DFT results

* BaAuSn2 (C2/c): r2SCAN mean Bader basin volume (Ba) 28.4 Å³, mean Bader basin volume (Au) 29.4 Å³, mean Bader basin volume (Sn) 29.9 Å³
* SrSn2As2 (R-3m): r2SCAN+rVV10 mean Bader basin volume (Sr) 19.7 Å³, mean Bader basin volume (Sn) 25.9 Å³, mean Bader basin volume (As) 33.1 Å³
* orthorhombic Ba₂AuAs₃ (#69): r2SCAN+rVV10 mean Bader basin volume (Ba) 27.1 Å³, mean Bader basin volume (Au) 28.0 Å³, mean Bader basin volume (As) 28.6 Å³
* monoclinic Ca₂Au₂InAl₃ (#8): r2SCAN mean Bader basin volume (Ca) 13.9 Å³, mean Bader basin volume (Au) 34.2 Å³, mean Bader basin volume (In) 25.9 Å³, mean Bader basin volume (Al) 15.0 Å³
* orthorhombic sodium trithiophosphate (#36): r2SCAN mean Bader basin volume (Na) 9.5 Å³, mean Bader basin volume (P) 8.0 Å³, mean Bader basin volume (O) 17.9 Å³, mean Bader basin volume (S) 35.9 Å³
* La2PtAu (Amm2): r2SCAN mean Bader basin volume (La) 22.6 Å³, mean Bader basin volume (Pt) 30.7 Å³, mean Bader basin volume (Au) 29.9 Å³
* trigonal Bi₂In₂Se₅ (#164): r2SCAN+rVV10 mean Bader basin volume (Bi) 24.6 Å³, mean Bader basin volume (In) 20.5 Å³, mean Bader basin volume (Se) 30.8 Å³
* tetragonal La₂MgP₂ (#127): r2SCAN mean Bader basin volume (La) 22.5 Å³, mean Bader basin volume (Mg) 16.1 Å³, mean Bader basin volume (P) 30.5 Å³
* SrAlVO5 (C2/c): r2SCAN mean Bader basin volume (Sr) 16.0 Å³, mean Bader basin volume (Al) 3.4 Å³, mean Bader basin volume (V) 7.3 Å³, mean Bader basin volume (O) 14.3 Å³
* LiAc2Pt4Si3 (P-4m2): r2SCAN mean Bader basin volume (Li) 3.2 Å³, mean Bader basin volume (Ac) 22.9 Å³, mean Bader basin volume (Pt) 25.0 Å³, mean Bader basin volume (Si) 14.1 Å³
* hexagonal Ca₂Pd₆Sb₃ (#189): r2SCAN mean Bader basin volume (Ca) 14.2 Å³, mean Bader basin volume (Pd) 21.2 Å³, mean Bader basin volume (Sb) 24.9 Å³
* cubic La₆Mg₂₃Ir (#225): r2SCAN mean Bader basin volume (La) 28.8 Å³, mean Bader basin volume (Mg) 24.7 Å³, mean Bader basin volume (Ir) 33.7 Å³
* tetragonal HfTaSn (#139): r2SCAN mean Bader basin volume (Hf) 16.6 Å³, mean Bader basin volume (Ta) 18.6 Å³, mean Bader basin volume (Sn) 27.1 Å³
* tetragonal NaBa₂LaF₈ (#119): r2SCAN mean Bader basin volume (Na) 9.7 Å³, mean Bader basin volume (Ba) 23.7 Å³, mean Bader basin volume (La) 18.2 Å³, mean Bader basin volume (F) 16.4 Å³
* tetragonal SrPtZnSi₂ (#119): r2SCAN mean Bader basin volume (Sr) 17.1 Å³, mean Bader basin volume (Pt) 24.3 Å³, mean Bader basin volume (Zn) 14.3 Å³, mean Bader basin volume (Si) 18.0 Å³
* monoclinic Tl₃Cr₂HfS₆ (#12): r2SCAN mean Bader basin volume (Tl) 28.7 Å³, mean Bader basin volume (Cr) 9.8 Å³, mean Bader basin volume (Hf) 12.1 Å³, mean Bader basin volume (S) 24.4 Å³